Simulation summary

Q: What does HSE06-D3(BJ)//r²SCAN+rVV10 with a CCSD(T) cluster correction give for the etch step (*O)2SiF2 + H2S(g) → (*O)SiF2(SH) + *OH (H2S breaking the Si-O back bond) on (0001) face of alpha-quartz SiO2 bearing 9.7 geminal silanols per square nanometer (supercell cross-section 1.44 nm²) (remark: not checked against measurements)?
A: The energy change on adsorption of the intact reactant (negative if bound) is -0.50 eV and the reaction energy ΔE_r (product relative to isolated reactants) is 0.56 eV.

Q: What does HSE06-D3(BJ)//r²SCAN+rVV10 give for the reaction Si2H6(g) → Si2H5* + H* (dissociative adsorption) at neighbouring atoms of two dimers in one row (bare Si and bare Si) on clean Si(001)-2x1 (periodic surface cell, 2.36 nm²) (remark: not checked against measurements)?
A: The energy of adsorption before reaction, with negative values for bound states is -0.83 eV and the ΔE_rxn from the separated reactants to the product is -2.30 eV.